First-principles data

When BaB2S4 in #9 is calculated with r²SCAN (remark: without LO-TO splitting), the ω_max(Γ) is 907 1/cm.
We ran r²SCAN on AuAsO4 in #15 (300 K) and found that its lattice thermal conductivity along the a axis within a single 100 nm grain is 7.3 W/m-K, its intragranular κ_lat along the b axis (grain size 100 nm) is 2.4 W/m-K and its κ_L along c in a single 100 nm grain is 6.7 W/m-K.